Simulation summary

Sn (space group I41/amd), β-Sn structure, uniaxial tension along [001], other stress components relaxed by r²SCAN => ε_trans (⊥ load, ⊥ [100]) at ε_axial = +1% -0.3 %, ε_trans (⊥ load, ⊥ [100]) at ε_axial = +2.5% -0.6 %
TaN (space group P-62m), ε-phase structure, in tension along [0001], other stresses relaxed by r²SCAN (remark: past the first instability in r2SCAN) => ε_trans (⊥ load, ⊥ [2-1-10]) at ε_axial = +35% -4.5 %, ε_trans (⊥ load, ⊥ [2-1-10]) at ε_axial = +37.5% -4.8 %, ε_trans (⊥ load, ⊥ [2-1-10]) at ε_axial = +40% -5.1 %
TiSi2 (space group Cmcm), C49 structure with a < c < b, stretched along [010] under uniaxial stress by r²SCAN => lateral strain ε_lat parallel to [100] at 15% axial extension -2.3 %, lateral strain ε_lat parallel to [100] at 17.5% axial extension -2.6 %, lateral strain ε_lat parallel to [100] at 20% axial extension -2.8 %, lateral strain ε_lat parallel to [100] at 22.5% axial extension -3.1 %, lateral strain ε_lat parallel to [100] at 23.8% axial extension -3.1 %, lateral strain ε_lat parallel to [100] at 25% axial extension -3.2 %
InP (space group F-43m), ordered alloy formed by replacing 1 out of every 8 In atoms with Cd, charge-neutral In7CdP8 cell with F-43m symmetry, under [111] uniaxial tensile stress, remaining stresses zero by r²SCAN => ε_trans (⊥ load, ⊥ [1-10]) at ε_axial = +15% -2.7 %, ε_trans (⊥ load, ⊥ [1-10]) at ε_axial = +17.5% -2.7 %, ε_trans (⊥ load, ⊥ [1-10]) at ε_axial = +18.8% -2.7 %, ε_trans (⊥ load, ⊥ [1-10]) at ε_axial = +20% -2.4 %
Cu (space group Fm-3m), ordered alloy formed by replacing 1 out of every 16 Cu atoms with Au, Cu15Au, no net charge, symmetry Im-3m, stretched along [110], other stresses zero by r²SCAN => ε_trans (⊥ load, ⊥ [001]) at ε_axial = +1% 0.1 %, ε_trans (⊥ load, ⊥ [001]) at ε_axial = +2.5% 0.3 %, ε_trans (⊥ load, ⊥ [001]) at ε_axial = +5% 0.7 %, ε_trans (⊥ load, ⊥ [001]) at ε_axial = +6.2% 1.0 %, ε_trans (⊥ load, ⊥ [001]) at ε_axial = +7.5% 1.4 %, ε_trans (⊥ load, ⊥ [001]) at ε_axial = +8.8% 1.8 %
LiF (space group Fm-3m), under [111] uniaxial tensile stress by r²SCAN (remark: past the first instability in r2SCAN) => lateral strain ε_lat parallel to [1-10] at 17.5% axial extension -0.8 %, lateral strain ε_lat parallel to [1-10] at 20% axial extension -0.6 %, lateral strain ε_lat parallel to [1-10] at 22.5% axial extension -0.5 %, lateral strain ε_lat parallel to [1-10] at 25% axial extension -0.2 %, lateral strain ε_lat parallel to [1-10] at 27.5% axial extension 0.2 %, lateral strain ε_lat parallel to [1-10] at 30% axial extension 0.6 %
Mo (space group Im-3m), ordered alloy formed by replacing 1 out of every 16 Mo atoms with Pb, Mo15Pb cell in Pm-3m, no net charge, uniaxial-stress tension in [100], other stress components zero by r²SCAN => lateral strain ε_lat parallel to [010] at 15% axial extension -4.7 %, lateral strain ε_lat parallel to [010] at 17.5% axial extension -5.7 %
CdTe (space group F-43m), in compression along [100], other stresses relaxed by r²SCAN => lateral strain ε_lat parallel to [010] at 24% axial shortening 10.4 %, lateral strain ε_lat parallel to [010] at 26% axial shortening 11.2 %, lateral strain ε_lat parallel to [010] at 28% axial shortening 12.0 %
CoAl (space group Pm-3m), [100] tensile test at a constant confining pressure of 4 GPa, other stresses relaxed, stress and strain measured from the hydrostatically compressed state by r²SCAN (remark: run without spin, though a magnetic state lies lower at the highest stress) => lateral strain ε_lat parallel to [010] at 1% axial extension -0.3 %, lateral strain ε_lat parallel to [010] at 2.5% axial extension -0.7 %, lateral strain ε_lat parallel to [010] at 5% axial extension -1.4 %, lateral strain ε_lat parallel to [010] at 7.5% axial extension -2.2 %, lateral strain ε_lat parallel to [010] at 10% axial extension -2.9 %, lateral strain ε_lat parallel to [010] at 12.5% axial extension -3.6 %
Si3N4 (space group P31c), α-Si3N4-type structure, in tension along [10-10], other stresses relaxed by r²SCAN => ε_trans (⊥ load, ⊥ [1-210]) at ε_axial = +1% -0.2 %, ε_trans (⊥ load, ⊥ [1-210]) at ε_axial = +2.5% -0.5 %, ε_trans (⊥ load, ⊥ [1-210]) at ε_axial = +5% -0.9 %, ε_trans (⊥ load, ⊥ [1-210]) at ε_axial = +7.5% -1.3 %, ε_trans (⊥ load, ⊥ [1-210]) at ε_axial = +10% -1.6 %, ε_trans (⊥ load, ⊥ [1-210]) at ε_axial = +12.5% -1.9 %
Ru (space group P63/mmc), ordered alloy formed by replacing 1 out of every 16 Ru atoms with Ta, charge-neutral Ru15Ta cell with P-6m2 symmetry, under [0001] uniaxial tensile stress, remaining stresses zero by r²SCAN (remark: run without spin, though a magnetic state lies lower at the highest stress) => lateral strain ε_lat parallel to [2-1-10] at 11.2% axial extension -2.0 %, lateral strain ε_lat parallel to [2-1-10] at 12.5% axial extension -2.3 %, lateral strain ε_lat parallel to [2-1-10] at 15% axial extension -2.8 %
PtAl2 (space group Fm-3m), CaF2-type, under uniaxial tensile stress along [210] by r²SCAN => ε_trans (⊥ load, ⊥ [001]) at ε_axial = +1% -0.3 %, ε_trans (⊥ load, ⊥ [001]) at ε_axial = +2.5% -0.8 %, ε_trans (⊥ load, ⊥ [001]) at ε_axial = +5% -1.5 %, ε_trans (⊥ load, ⊥ [001]) at ε_axial = +7.5% -2.2 %
AlAs (space group F-43m), stretched along [100] with all other stress components relaxed to a constant 2 GPa hydrostatic tension, stress and strain in excess of their hydrostatic values by r²SCAN => ε_trans (⊥ load, ⊥ [010]) at ε_axial = +30% -4.0 %, ε_trans (⊥ load, ⊥ [010]) at ε_axial = +32.5% -4.0 %, ε_trans (⊥ load, ⊥ [010]) at ε_axial = +35% -4.4 %, ε_trans (⊥ load, ⊥ [010]) at ε_axial = +37.5% -4.7 %, ε_trans (⊥ load, ⊥ [010]) at ε_axial = +40% -5.6 %
BaSnO3 (space group Pm-3m), cubic perovskite structure, stretched along [100] with the remaining stresses relaxed to zero by r²SCAN (remark: past the first instability in r2SCAN) => lateral strain ε_lat parallel to [010] at 22.5% axial extension -3.6 %, lateral strain ε_lat parallel to [010] at 25% axial extension -3.8 %, lateral strain ε_lat parallel to [010] at 27.5% axial extension -4.0 %, lateral strain ε_lat parallel to [010] at 30% axial extension -4.2 %
TiO2 (space group I41/amd), anatase structure, in tension along [001], other stresses relaxed by r²SCAN => lateral strain ε_lat parallel to [100] at 1% axial extension -0.3 %, lateral strain ε_lat parallel to [100] at 2.5% axial extension -0.7 %, lateral strain ε_lat parallel to [100] at 5% axial extension -1.5 %, lateral strain ε_lat parallel to [100] at 7.5% axial extension -2.3 %, lateral strain ε_lat parallel to [100] at 10% axial extension -3.0 %, lateral strain ε_lat parallel to [100] at 12.5% axial extension -3.7 %
GaS (space group P63/mmc), β-GaS prototype, stretched along [0001] with all other strains free to relax by r²SCAN+rVV10 (remark: the structure may change to another form before the highest stress) => ε_trans (⊥ load, ⊥ [2-1-10]) at ε_axial = +10% -0.2 %, ε_trans (⊥ load, ⊥ [2-1-10]) at ε_axial = +12.5% -0.2 %
Sb2Te3 (space group R-3m), tetradymite structure, uniaxial tension along [0001], other stresses relaxed by r²SCAN+rVV10 => ε_trans (⊥ load, ⊥ [2-1-10]) at ε_axial = +12.5% -1.0 %, ε_trans (⊥ load, ⊥ [2-1-10]) at ε_axial = +15% -1.0 %
RuSi (space group Pm-3m), under [221] uniaxial tensile stress by r²SCAN => ε_trans (⊥ load, ⊥ [1-10]) at ε_axial = +1% -0.2 %, ε_trans (⊥ load, ⊥ [1-10]) at ε_axial = +2.5% -0.5 %, ε_trans (⊥ load, ⊥ [1-10]) at ε_axial = +5% -1.0 %
NbAl3 (space group I4/mmm), D0₂₂, [100] uniaxial-stress tension (transverse and shear stresses zero) by r²SCAN (remark: past the first instability in r2SCAN) => lateral strain ε_lat parallel to [010] at 15% axial extension -5.4 %, lateral strain ε_lat parallel to [010] at 15.7% axial extension -6.0 %, lateral strain ε_lat parallel to [010] at 16.2% axial extension -6.6 %, lateral strain ε_lat parallel to [010] at 16.9% axial extension -7.3 %, lateral strain ε_lat parallel to [010] at 17.5% axial extension -9.1 %
ZrAl3 (space group I4/mmm), D023 structure, in tension along [100], other stresses relaxed by r²SCAN (remark: past the first instability in r2SCAN) => lateral strain ε_lat parallel to [010] at 12.5% axial extension -2.8 %, lateral strain ε_lat parallel to [010] at 15% axial extension -3.3 %, lateral strain ε_lat parallel to [010] at 17.5% axial extension -3.8 %, lateral strain ε_lat parallel to [010] at 20% axial extension -4.6 %, lateral strain ε_lat parallel to [010] at 21.2% axial extension -5.4 %
KTaO3 (space group Pm-3m), cubic perovskite structure, stretched along [110] with the remaining stresses relaxed to zero by r²SCAN (remark: run without spin, though a magnetic state lies lower at the highest stress; past the first instability in r2SCAN) => lateral strain ε_lat parallel to [001] at 30% axial extension -2.6 %, lateral strain ε_lat parallel to [001] at 32.5% axial extension -2.7 %, lateral strain ε_lat parallel to [001] at 35% axial extension -2.8 %, lateral strain ε_lat parallel to [001] at 37.5% axial extension -2.9 %, lateral strain ε_lat parallel to [001] at 40% axial extension -2.9 %, lateral strain ε_lat parallel to [001] at 42.5% axial extension -3.0 %
W (space group Im-3m), ordered alloy formed by replacing 1 out of every 16 W atoms with Hf, W15Hf cell in Pm-3m, no net charge, uniaxial-stress tension in [100], other stress components zero by r²SCAN => ε_trans (⊥ load, ⊥ [010]) at ε_axial = +1% -0.3 %, ε_trans (⊥ load, ⊥ [010]) at ε_axial = +2.5% -0.6 %, ε_trans (⊥ load, ⊥ [010]) at ε_axial = +5% -1.3 %, ε_trans (⊥ load, ⊥ [010]) at ε_axial = +7.5% -2.0 %, ε_trans (⊥ load, ⊥ [010]) at ε_axial = +10% -2.7 %, ε_trans (⊥ load, ⊥ [010]) at ε_axial = +12.5% -3.4 %
CdSe (space group P63mc), WZ, [2-1-10] tension, other σij = 0 by r²SCAN => lateral strain ε_lat parallel to [0001] at 23.1% axial extension -7.6 %
ZnTe (space group F-43m), in tension along [100], other stresses relaxed by r²SCAN => lateral strain ε_lat parallel to [010] at 15% axial extension -4.1 %, lateral strain ε_lat parallel to [010] at 17.5% axial extension -4.6 %, lateral strain ε_lat parallel to [010] at 20% axial extension -5.0 %, lateral strain ε_lat parallel to [010] at 22.5% axial extension -5.4 %, lateral strain ε_lat parallel to [010] at 25% axial extension -5.7 %, lateral strain ε_lat parallel to [010] at 27.5% axial extension -6.0 %